First-principles data

formula & symmetry & system & method & remark & result \\
\hline
Sb on Sn's site in free-standing monolayer SnO & - & - & HSE06 & such values missed their lab check & trap level E$_t$ − E$_v$ (1+/1-) 2.55 eV; trap depth E$_c$ − E$_t$ (1+/1-) 1.45 eV; charge-state transition energy E(+1/-1) on the absolute vacuum scale -3.55 eV \\
gas-phase reaction InH3(AsH3) → InH3 + AsH3 & - & - & PBE0-D3(BJ) & this method missed its lab check & enthalpy of bond dissociation at 298 K 35.4 kJ mol⁻¹; reaction entropy at 298 K and 1 bar 113 J/(mol K) \\
second intermediate in the aqueous cleavage of the Sn-O bond of Sn(CH3)(OH)2-OSn(OH)2CH3 (a cluster model of a tin-oxo resist) by H3PO4 & - & 3 further explicit waters, etchant at 1 mol/L, a path on which the metal first binds the new group; at this point: with the bond whole and a new group other than water on the metal & B3LYP-D4/C-PCM & - & distance between the central Sn and the leaving O 2.079 Å \\
polar o-HfO$_2$ with 6.25% of the cations replaced by Sc and 1.56% of the O sites left vacant as compensation & - & Hf$_{30}$Sc$_2$O$_{63}$ SQS (one configuration), (111) film, in-plane strain -2% biaxial, single domain, long axis labelled 1, polarization axis labelled 3 with its sense taken from the fluorite parent & r2SCAN+rVV10 & not checked against measurements & stiffness coefficient C44 95 GPa; stiffness coefficient C55 100 GPa; stiffness coefficient C66 138 GPa \\
β-silicon nitride & - & missing N atom next to substitutional B on the Si site (VN–BSi), ground-state structure at each charge state q & HSE06 & not checked against measurements & thermodynamic transition level ε(+2/0) relative to the valence band maximum at a hydrostatic volumetric strain of -1.5% 1.043 eV; thermodynamic transition level ε(+2/0) relative to the valence band maximum at a hydrostatic volumetric strain of +1.5% 1.242 eV; defect level E(+2/0) − E$_v$, (001) biaxial strain of -2% 0.823 eV; defect level E(+2/0) − E$_v$, (001) biaxial strain of +2% 1.484 eV; (+2/0) charge transition level above the VBM at -1% strain under uniaxial stress along [100], most favorable defect orientation 1.067 eV; (+2/0) charge transition level above the VBM at +1% strain under uniaxial stress along [100], most favorable defect orientation 1.172 eV \\
monoclinic IGZO & No. 10 & F at an interstitial site ($\mathrm{F_{i}}$), cation-ordered cell, M = 1 μB at charge 0, M = 0 μB at charge -1 & DD-r2SCAN & the carrier changes its orbital on the way; one vibration describes it poorly; from an extrapolated curve; such barriers missed their lab check, and real ones can be far lower & classical barrier to hole trapping by the defect in charge state -1, from configuration-coordinate curves 0.00 eV \\
gaseous Mo2F8O2 in the saturated vapor over solid MoOF4 & - & polymeric chains, space group P21/c, 8 formula units in the primitive cell & rev-vdW-DF2 & this method missed its lab check on differences between like compounds; melting and decomposition are ignored; this functional's sublimation energies depend on the pseudopotentials & mole fraction at the temperature giving a vapor pressure of 1 Torr 0.0067 \\
Li+In co-substituted rocksalt ZnO (cation-site fractions: 4.17% Li, 4.17% In) & - & stress-free, Zn$_{44}$Li$_2$In$_2$O$_{48}$ SQS supercell, one configuration & r2SCAN+rVV10 & - & ECN(Zn) 5.9; average bond length of Zn 2.127 Å; ECN(In) 6.0; average bond length of In 2.155 Å; ECN(Li) 5.8; average bond length of Li 2.178 Å \\
Al(N(CH$_3$)$_2$)2* + TiCl$_4$* → Al(N(CH$_3$)$_2$)2Cl* + TiCl$_3$* on the Al-terminated γ-TiAl(110) surface & - & - & optB88-vdW//rev-vdW-DF2 & the same calculation in rev-vdW-DF2 missed its lab check; the program warned about an electronic state; close to its periodic image, so may depend on the cell's size; a lower minimum lies just before the saddle & transition-state energy relative to the separately adsorbed reactants 0.41 eV \\
the gas-phase dissociative electron attachment e⁻ + AlMe(Me-amd) → Al(Me-amd)⁻ + CH3 & - & Me-amd: N,N'-dimethylacetamidinato & PBE0-D3(BJ)//ωB97X-D3(BJ) & not checked against measurements & thermochemical threshold E$_{th}$(0 K) 2.36 eV \\
bare Ru(0001) surface & - & reaction Ru(chd)(CO)3 → Ru(chd)(CO)3* (between the inhibitors; Ru(chd)(CO)3 = tricarbonyl(1,3-cyclohexadiene)ruthenium) at a full inhibitor layer of butanal (bound by butanal → C4H7O* + ½ H2; 3.8 per nm²), less one molecule per cell,, surface cell area 1.57 nm² & r2SCAN+rVV10 & not checked against measurements; the inhibitors move aside, over an unknown barrier & energy change of reaction from isolated reactants to adsorbed products -3.29 eV \\
Σ73 (830)[001] symmetric tilt grain boundary in fcc Al & - & - & RPBE & the same calculation in r2SCAN missed its lab check & grain boundary formation energy 0.511 J/m2 \\
the aqueous cleavage of the Sb-O bond of Sb(OH)2-OSb(OH)2 (a cluster model of the native oxide of a III-V compound of Sb) by HCl & - & 3 further explicit waters, etchant at 1 mol/L, its parts already together, associative path & LC-ωPBE-D3(BJ)/SMD//B3LYP-D4 & this method missed its lab check & free energy of the pre-reaction complex with respect to the isolated reactants at 25 °C 1.5 kJ mol⁻¹; G(first intermediate, adduct) − G(separated reactants) at 25 °C 10.2 kJ mol⁻¹; relative Gibbs energy of TS2 (hydrogen transfer, 25 °C, separated reactants as zero) 11.7 kJ mol⁻¹; G$_{rel}$ of intermediate 2 (adduct, 25 °C, reference: reactants at infinite separation) -6.6 kJ mol⁻¹; relative free energy of the product complex (PC) at 25 °C, with the sum of the isolated reactants set to zero -2.4 kJ mol⁻¹ \\
bare W(110) & - & surface W atom (bonded to H and 10 W, and to C of the adsorbate; level with the adsorbate-free surface's top heavy atom) beside reacted SiMe3(NHSiMe3) (split into C5H16NSi2 (on W) and CH3 (on W)), coverage 0.88 per nm² & r2SCAN ΔSCF on r2SCAN+rVV10 geometries & its lab check passed, but had no case like this; other products may be lower & E$_B$(W 4f7/2) (E$_F$ = 0, calibrated to one experimental line) 31.21 eV; W 4f7/2 CLS relative to the substrate component -0.18 eV; initial-state contribution to the W 4f7/2 core-level shift relative to the substrate peak -0.06 eV; W 4f7/2 final-state shift vs. the substrate line -0.12 eV \\
SiF$_2$I adsorbed on C49 TiSi$_2$(021) with Si termination (a < c < b setting) & - & - & rev-vdW-DF2 & a pose with a barely broken bond is lower; some starts fell apart, so it may be short-lived & q$_{Bader}$(ads) -0.27 e; work function change upon adsorption at one adsorbate per 1.36 nm² 0.13 eV; harmonic ν$_{max}$ of the adsorbate 876 cm-1 \\
gaseous MoSCl4⁺ & - & doublet, rearranged, cation of: tetrachlorosulfidomolybdenum & ωB97X-D3(BJ) & - & lowest Hirshfeld spin population (N$_α$ − N$_β$) on one Cl atom 0.04; maximum Hirshfeld atomic spin population for Cl 0.14 \\
a-Al$_2$O$_3$/a-InGaZnO$_4$ interface with a nearby oxygen vacancy & - & 1.4 Å into the amorphous Al2O3 from interface 2, total charge 0, reaction: the O vacancy + H2 → 2 H on its cations & r2SCAN+rVV10 & one path at one site in one model; not checked against measurements & E$_{IS}$ − E(site⁰) − E(H$_2$, gas) 0.12 eV; transition-state energy relative to the isolated neutral site and gas-phase H$_2$ 1.41 eV; final-state energy, E$_{FS}$, with the bare neutral site and H$_2$ in the gas phase as the energy zero -0.52 eV \\
single gas-phase pair of neutral Rb and Au atoms & - & for the lowest state found, signed by the polarity of the gold end & scalar-relativistic r2SCAN & - & net electric dipole at a pair distance of 0.35 Å -2.77 D; net electric dipole at a pair distance of 0.4 Å -2.34 D; net electric dipole at a pair distance of 0.45 Å -0.29 D; net electric dipole at a pair distance of 0.5 Å -0.50 D; net electric dipole at a pair distance of 0.6 Å -2.12 D; net electric dipole at a pair distance of 0.7 Å -4.08 D \\
parallel-stacked bilayer WS$_2$ in AbA BcB registry & - & biaxially strained by -1%, stacking written from the bottom layer up, anion sites capitalized & HSE06 on r2SCAN+rVV10 geometries & not checked against measurements & E$_v$(Γ) vs. top-surface vacuum level -5.848 eV; contribution of layer 1 from the bottom to the valence band maximum 47 %; contribution of layer 2 from the bottom to the valence band maximum 53 %; conduction band edge at a fraction 0.53 of the path from Γ to K with respect to the vacuum level above the slab -3.709 eV; projected weight of the lowest-energy conduction band state on layer 1 from the bottom 57 %; projected weight of the lowest-energy conduction band state on layer 2 from the bottom 42 % \\
gas-phase dissociation InMe3(NCMe)⁺ → InMe2(NCMe) + CH3⁺ & - & NCMe: acetonitrile & ωB97M-V//ωB97X-D3(BJ) & not checked against measurements & dissociation energy (T = 0 K) 5.36 eV \\
amorphous SiO$_2$ surface bearing 4.1 OH groups per nm² & - & MoCl5 adsorbed on a full inhibitor layer of acetic acid (bound by AcOH + OH* → C2H3O2* + H2O; 3.4 per nm²), surface cell area 1.45 nm² & HSE06-D3(BJ)//r2SCAN+rVV10 & not checked against measurements; one patch of a glass that a learned potential made; the slab has a lower form & ΔE$_{ads}$ for the molecularly adsorbed state (negative = stable) -1.16 eV \\
Pr-doped tetragonal (P42/nmc) ZrO$_2$ with Pr on 6.25% of cation sites and compensating vacancies on 1.56% of O sites & - & stress-free, Zr$_{30}$Pr$_2$O$_{63}$ SQS supercell, one configuration & r2SCAN & not checked against measurements & pseudocubic short-axis length 5.126 Å; intermediate pseudocubic lattice parameter 5.128 Å; longest pseudocubic lattice parameter 5.243 Å \\
bare (10$\bar{1}$0) face of AlN & - & C atom (bonded to 2 C and O) of intact adsorbed acetylacetone (enol), adsorbed at a surface density of 1.08 × 10¹⁴ per cm² & PBEsol ΔSCF on r2SCAN+rVV10 geometries & not checked against measurements; at best metastable, as a reacted form is lower & C 1s XPS chemical shift with respect to the C atom of gaseous acetylacetone that is bonded to O and 2 C and lies 1.25, 1.43 and 1.50 Å from its non-hydrogen neighbours -1.83 eV \\
N diffusion into the Al/Ni-terminated NiAl(110) surface & - & 1.4 × 10¹⁴ N atoms/cm², migration from the most favorable site no deeper than 2.15 Å to the most favorable one 2.15–4.3 Å deep & rev-vdW-DF2 & not checked against measurements & energy barrier for the entire pathway, neglecting zero-point vibrational energy 0.99 eV; ZPE(TS) − ZPE(IS) -0.01 eV; attempt frequency ν$_0$ (T = 300 °C) 5.7e+12 s⁻¹ \\